Computed values

PET-OMAD-S (machine-learned potential) gives TiHfAsSb (P3m1) (P3m1 atomic arrangement with 12% mixed pairs) a relative energy E_rel (reference: P63mc ordering) of -67.97 meV atom⁻¹.